First-principles data

Cd2SrTe4Y (space group P2/m) by r2SCAN → ΔEf -1.07 eV atom⁻¹
CoNi5Al (space group I4mm) by OFR2 (remark: doubtful: it includes the strain energy of another functional's geometry) → ΔEf -0.14 eV atom⁻¹
InIr2Ta (space group P4/mmm) by PET-OMat-S (machine-learned potential) → ΔEf -0.32 eV atom⁻¹
MoSe2 (space group C2/m) by LDA (remark: doubtful: it includes the strain energy of another functional's geometry) → ΔEf -0.59 eV atom⁻¹ [lab value: MoSe2 (P63/mmc): formation enthalpy = -0.8098 eV/atom (298 K, fluorine combustion calorimetry)]